Calculated properties

Within ωB97M-V//ωB97X-D3(BJ), gaseous AcOnBu (name: butyl acetate) (remark: the ion is at best metastable) is found to have a C-centred 2p character of the orbital holding the additional electron in the fragmented anion of 95 % and a √⟨r²⟩ for the orbital holding the added electron in the fragmented anion of 1.3 Å.

Within ωB97M-V//ωB97X-D3(BJ), gaseous Ni(CO)3(NMe3) (name: tricarbonyl(trimethylamine)nickel) is found to have a C-centred 2p character of the orbital holding the additional electron in the fragmented anion of 64 %, an O-centred 2p character of the orbital holding the additional electron in the fragmented anion of 24 %, a fraction of the fragmented anion's excess-electron orbital lying outside the occupied free-atom shells of 12 % and a √⟨r²⟩ for the orbital holding the added electron in the fragmented anion of 2.3 Å.